Computed values

- tetragonal TlCuF3 (I4/mcm): r2SCAN+rVV10 calculated band gap 1.51 eV
- rhombohedral LaCeTeF4 (R3m): HSE06 hybrid DFT formation energy from the elements -3.76 eV per atom
- orthorhombic K2NaGaP2 (Ibam): DD-r2SCANH with spin-orbit coupling calculated band gap 2.71 eV
- trigonal GST225: r2SCAN+rVV10 crystal density 6.34 g/cc, cohesive energy 3.00 eV per atom [measured: density = 6.441 g/cm³ (trigonal, X-ray density)]
- monoclinic Mn2TiBr7 (Cm): r2SCAN meta-GGA calculated band gap 0.89 eV
- tetragonal CaMgF4 (I41/a): DD-r2SCANH DD-r²SCANH direct–fundamental gap difference Eg,dir − Eg 0.05 eV
- orthorhombic SO2Cl2 (sulfuryl dichloride) (Fdd2): r2SCAN+D4 calculated band gap 4.36 eV
- RbPbF3 (R3c): r2SCAN meta-GGA net magnetic moment μ 0.00 μ_B/atom
- brownmillerite-type Ca2Cr2O5: r2SCAN+U calculated minimum vertical gap between the valence and conduction bands 1.16 eV
- KBO2 (I-42d): DFT (PBE) crystal density 3.31 g/cc, formation energy with respect to competing phases 277 meV atom⁻¹, cohesive energy 5.36 eV per atom [measured: KBO2 (R-3c): density = 2.3 g/cm³ (298 K)]
- NdRhSb (P-62m): r2SCAN meta-GGA (remark: 4f moments left out) net magnetic moment μ 0.00 μ_B/atom
- tetragonal HfCo2Ge2 (I4/mmm): DFT (PBE) net magnetic moment μ 0.00 μ_B/atom
- orthorhombic AgAuHgP2 (Cmcm): r2SCAN+rVV10 crystal density 8.96 g/cc, cohesive energy 3.05 eV per atom
- monoclinic InAlTe3 (Cm): r2SCAN meta-GGA formation energy from the elements -0.48 eV per atom
- Tl2Ti2O7 (C2): HSE06 hybrid DFT formation energy from the elements -1.94 eV per atom
- monoclinic MnBO3 (C2/c): r2SCAN+U crystal density 4.14 g/cc, formation energy with respect to competing phases 0 meV atom⁻¹